a-InGaZnO4, O atom (bonded to 2 Ga and 1 Zn; 2.51 Å from the defect) at an O vacancy holding two H (charge 0; as two H on metals; the missing O was bonded to 3 In and 1 Ga; nearest metals Ga at 1.7 Å, In at 2.1 Å, In at 2.3 Å, In at 2.6 Å and Zn at 3.4 Å); LAK on r2SCAN geometries (remark: such values missed their lab check; a learned potential made the glass); oxygen-17 quadrupolar coupling C_Q: 5.08 MHz
L12 Ni3Al; r2SCAN+rVV10//rev-vdW-DF2; enthalpy of formation at 298 K (harmonic approximation): -0.418 eV/atom
SiC (polytype 4H, P63mc) with 3.8×10²⁰ cm⁻³ of Te impurities at 0.781% occupancy of the Si sublattice, neutral impurity under periodic boundary conditions, hexagonal-layer site surrounded by 4 C, site-symmetry group 3m, cell held at the undoped r2SCAN lattice, without spin-orbit coupling; r2SCAN (remark: not checked against measurements; another form is close in energy, and other methods may prefer it); computed mean energy of the Te p level in the gap (above the valence band edge): 1.84 eV; computed bottom of the Te p level in the gap (above the valence band edge): 1.60 eV; computed top of the Te p level in the gap (above the valence band edge): 1.97 eV; filling fraction of the gap level with Te p character: 100 %; share on Te of the Te p level in the gap: 33 %
EtI adsorbed on TiN(111), with a full layer of O in the places of the next N, molecular adsorption, coverage 1.08 nm⁻²; r2SCAN+rVV10 (remark: not checked against measurements; an idealized termination); E_slab+ads − E_slab − E_ads,free: -0.39 eV